{"compound": "C54 TiSi2 with Mo substituted on Ti sites at the (131) twin boundary", "system": "1 solute atom per 0.73 nm², axes chosen with a < b < c", "method": "DFT (PBEsol)", "remark": "not checked against measurements", "E_seg,min (from a substitutional site in bulk TiSi2, negative if bound) [eV]": 0.09}